4H-SiC (P63mc) with As on 1.56% of the C sites (7.6×10²⁰ cm⁻³), periodic array of neutral dopants, site beside 4 Si (hexagonal), at the undoped r2SCAN lattice, site symmetry 3m, no spin-orbit coupling by HSE06 on r²SCAN geometries (remark: not checked against measurements; another form is close in energy, and other methods may prefer it) => ΔE_C on doping, lowest sublevel of the split edge -0.312 eV, Bloch spectral weight of the lowest-lying level of the split CB edge 25 %, energy of the second-lowest split conduction-band-edge level in the doped crystal relative to the undoped edge -0.014 eV, unfolded spectral weight of the second-lowest component of the split conduction band minimum 74 %
c-Ge (Fd-3m) at a substitutional Te doping level of 3.4×10²⁰ cm⁻³ (atomic fraction 0.781%), periodic arrangement of neutral dopant atoms, undoped bulk r2SCAN cell dimensions, without spin-orbit coupling, E_CBM evaluated at L by LAK on r²SCAN geometries (remark: not checked against measurements; its carriers are neither clearly free nor bound) => ΔE_C on doping, lowest sublevel of the split edge -0.331 eV, Bloch spectral weight of the lowest-lying level of the split CB edge 14 %, energy of the second-lowest split conduction-band-edge level in the doped crystal relative to the undoped edge -0.032 eV, unfolded spectral weight of the second-lowest component of the split conduction band minimum 77 %, energy shift due to doping of the third-lowest-lying level of the split conduction band bottom 0.213 eV, spectral weight of the third-lowest level into which the conduction band edge splits 7 %
InGaZnO4 (space group R3m) doped with 1.4×10²¹ cm⁻³ Sn on 11.1% of the Zn sites, crystalline, Ga and Zn in distinct layers, ordered neutral dopants, lattice constants fixed at pristine r2SCAN values, SOC neglected by TASK on r²SCAN geometries (remark: not checked against measurements; the conduction band edge is ill-defined) => ΔE_C on doping, lowest sublevel of the split edge -0.452 eV, Bloch spectral weight of the lowest-lying level of the split CB edge 84 %, energy of the second-lowest split conduction-band-edge level in the doped crystal relative to the undoped edge 1.348 eV, unfolded spectral weight of the second-lowest component of the split conduction band minimum 15 %
4H-SiC (P63mc) with Bi on 2.08% of the C sites (1.0×10²¹ cm⁻³), periodic array of neutral dopants, site beside 4 Si (hexagonal), at the undoped r2SCAN lattice, site symmetry 3m, no spin-orbit coupling by LAK on r²SCAN geometries (remark: not checked against measurements; another form is close in energy, and other methods may prefer it; its carriers are neither clearly free nor bound; the conduction band edge is ill-defined) => ΔE_C on doping, lowest sublevel of the split edge -0.716 eV, Bloch spectral weight of the lowest-lying level of the split CB edge 18 %, energy of the second-lowest split conduction-band-edge level in the doped crystal relative to the undoped edge -0.199 eV, unfolded spectral weight of the second-lowest component of the split conduction band minimum 12 %, energy shift due to doping of the third-lowest-lying level of the split conduction band bottom 0.032 eV, spectral weight of the third-lowest level into which the conduction band edge splits 62 %
S-site-doped 2H-WS2 (P63/mmc) with an atomic ratio Br/(S + Br) of 1% (3.7×10²⁰ cm⁻³), layered bulk, neutral dopants in a periodic supercell, undoped r2SCAN+rVV10 lattice parameters, without SOC by LAK on r²SCAN+rVV10 geometries (remark: not checked against measurements; its carriers are neither clearly free nor bound; the conduction band edge is ill-defined) => change in energy on doping of the lowest component of the split majority-spin conduction band edge -0.140 eV, spectral weight of the lowest-energy component of the split conduction band edge E_c for majority-spin electrons 50 %, doping-induced conduction band edge shift ΔE_c for the second split level from the bottom (majority spin) 0.033 eV, spectral weight of the second-lowest level into which the conduction band edge splits (majority spin) 41 %
2H-WSe2 (P63/mmc) containing 2.0×10²¹ cm⁻³ substitutional Nb_W defects (12.5% of W sites), layered bulk, neutral dopants in a periodic supercell, undoped r2SCAN+rVV10 lattice parameters, without SOC by LAK on r²SCAN+rVV10 geometries (remark: not checked against measurements) => shift due to doping of the lowest-lying minority-spin state of the split conduction band minimum (CBM) 0.086 eV, spectral weight of the lowest minority-spin CBM-derived level 86 %, shift of the second-lowest minority-spin CBM-derived level upon doping 0.173 eV, host CBM character of the second-lowest CBM-derived minority-spin level 10 %
3C-SiC (F-43m) with Sb on 6.25% of the C sites (3.0×10²¹ cm⁻³), periodic array of neutral dopants, at the undoped r2SCAN lattice, no spin-orbit coupling by TASK on r²SCAN geometries (remark: not checked against measurements) => ΔE_C on doping, lowest sublevel of the split edge -1.246 eV, Bloch spectral weight of the lowest-lying level of the split CB edge 30 %, energy of the second-lowest split conduction-band-edge level in the doped crystal relative to the undoped edge 0.140 eV, unfolded spectral weight of the second-lowest component of the split conduction band minimum 66 %
2H-WS2 (P63/mmc) with Br on 6.25% of the S sites (2.3×10²¹ cm⁻³), bulk layered crystal, periodic array of neutral dopants, at the undoped r2SCAN+rVV10 lattice, no spin-orbit coupling by LAK on r²SCAN+rVV10 geometries (remark: not checked against measurements) => ΔE_C on doping, lowest sublevel of the split edge -0.455 eV, Bloch spectral weight of the lowest-lying level of the split CB edge 25 %, energy of the second-lowest split conduction-band-edge level in the doped crystal relative to the undoped edge -0.214 eV, unfolded spectral weight of the second-lowest component of the split conduction band minimum 28 %, energy shift due to doping of the third-lowest-lying level of the split conduction band bottom -0.103 eV, spectral weight of the third-lowest level into which the conduction band edge splits 30 %
InGaZnO4 (space group R3m) doped with 3.1×10²¹ cm⁻³ Sb on 25% of the Zn sites, periodically doped crystal, Ga and Zn segregated by layer, neutral dopants in a C_s configuration, cell held at the pristine r2SCAN size and shape, no spin-orbit interaction by HSE06 on r²SCAN geometries (remark: not checked against measurements) => ΔE_C on doping, lowest sublevel of the split edge -2.118 eV, Bloch spectral weight of the lowest-lying level of the split CB edge 44 %, energy of the second-lowest split conduction-band-edge level in the doped crystal relative to the undoped edge 0.627 eV, unfolded spectral weight of the second-lowest component of the split conduction band minimum 52 %
4H-SiC (P63mc) with N on 2.08% of the Si sites (1.0×10²¹ cm⁻³), periodic array of neutral dopants, site beside 4 C (hexagonal), at the undoped r2SCAN lattice, site symmetry 3m, no spin-orbit coupling by LAK on r²SCAN geometries (remark: not checked against measurements; another form is close in energy, and other methods may prefer it) => change in energy on doping of the lowest component of the split majority-spin conduction band edge -0.133 eV, spectral weight of the lowest-energy component of the split conduction band edge E_c for majority-spin electrons 20 %, doping-induced conduction band edge shift ΔE_c for the second split level from the bottom (majority spin) 0.082 eV, spectral weight of the second-lowest level into which the conduction band edge splits (majority spin) 65 %, shift on doping of the third-lowest level into which the conduction band edge splits (majority spin) 0.127 eV, spectral weight of the third-lowest level into which the conduction band edge splits (majority spin) 10 %
2H-WS2 (P63/mmc) containing 2.3×10²¹ cm⁻³ substitutional Cl_S defects (6.25% of S sites), layered bulk, neutral dopants in a periodic supercell, undoped r2SCAN+rVV10 lattice parameters, without SOC by HSE06 on r²SCAN+rVV10 geometries (remark: not checked against measurements) => ΔE_C on doping, lowest sublevel of the split edge -0.608 eV, Bloch spectral weight of the lowest-lying level of the split CB edge 20 %, energy of the second-lowest split conduction-band-edge level in the doped crystal relative to the undoped edge -0.322 eV, unfolded spectral weight of the second-lowest component of the split conduction band minimum 29 %, energy shift due to doping of the third-lowest-lying level of the split conduction band bottom -0.131 eV, spectral weight of the third-lowest level into which the conduction band edge splits 29 %
GaAs (F-43m) with Sn on 3.7% of the Ga sites (8.1×10²⁰ cm⁻³), periodic array of neutral dopants, at the undoped r2SCAN lattice, no spin-orbit coupling by TASK on r²SCAN geometries (remark: not checked against measurements) => ΔE_C on doping, lowest sublevel of the split edge -0.130 eV, Bloch spectral weight of the lowest-lying level of the split CB edge 80 %, energy of the second-lowest split conduction-band-edge level in the doped crystal relative to the undoped edge 0.169 eV, unfolded spectral weight of the second-lowest component of the split conduction band minimum 19 %
c-Ge (Fd-3m) at a substitutional Te doping level of 2.0×10²⁰ cm⁻³ (atomic fraction 0.463%), periodic arrangement of neutral dopant atoms, undoped bulk r2SCAN cell dimensions, without spin-orbit coupling, E_CBM evaluated at L by TASK on r²SCAN geometries (remark: not checked against measurements; its carriers are neither clearly free nor bound) => change in energy on doping of the lowest component of the split majority-spin conduction band edge -0.264 eV, spectral weight of the lowest-energy component of the split conduction band edge E_c for majority-spin electrons 17 %, doping-induced conduction band edge shift ΔE_c for the second split level from the bottom (majority spin) -0.027 eV, spectral weight of the second-lowest level into which the conduction band edge splits (majority spin) 74 %, shift on doping of the third-lowest level into which the conduction band edge splits (majority spin) 0.330 eV, spectral weight of the third-lowest level into which the conduction band edge splits (majority spin) 7 %
F-43m GaAs containing 8.1×10²⁰ cm⁻³ of Ge_Ga defects (3.7% of Ga sites), non-SOC calculation, ordered array of neutral impurities, host at its undoped r2SCAN lattice constants by r2SCAN (remark: not checked against measurements; its carriers are neither clearly free nor bound; the conduction band edge is ill-defined) => ΔE_C on doping, lowest sublevel of the split edge -0.318 eV, Bloch spectral weight of the lowest-lying level of the split CB edge 52 %, energy of the second-lowest split conduction-band-edge level in the doped crystal relative to the undoped edge 0.162 eV, unfolded spectral weight of the second-lowest component of the split conduction band minimum 47 %
4H-SiC (P63mc) with P on 6.25% of the C sites (3.0×10²¹ cm⁻³), periodic array of neutral dopants, site beside 4 Si (hexagonal), at the undoped r2SCAN lattice, site symmetry 3m, no spin-orbit coupling by LAK on r²SCAN geometries (remark: not checked against measurements; another form is close in energy, and other methods may prefer it; its carriers are neither clearly free nor bound; the conduction band edge is ill-defined) => ΔE_C on doping, lowest sublevel of the split edge -1.564 eV, Bloch spectral weight of the lowest-lying level of the split CB edge 16 %, energy of the second-lowest split conduction-band-edge level in the doped crystal relative to the undoped edge -0.184 eV, unfolded spectral weight of the second-lowest component of the split conduction band minimum 14 %, energy shift due to doping of the third-lowest-lying level of the split conduction band bottom -0.066 eV, spectral weight of the third-lowest level into which the conduction band edge splits 47 %
F-43m GaAs containing 8.1×10²⁰ cm⁻³ of Se_As defects (3.7% of As sites), non-SOC calculation, ordered array of neutral impurities, host at its undoped r2SCAN lattice constants by r2SCAN (remark: not checked against measurements) => ΔE_C on doping, lowest sublevel of the split edge -0.137 eV, Bloch spectral weight of the lowest-lying level of the split CB edge 89 %, energy of the second-lowest split conduction-band-edge level in the doped crystal relative to the undoped edge 0.341 eV, unfolded spectral weight of the second-lowest component of the split conduction band minimum 10 %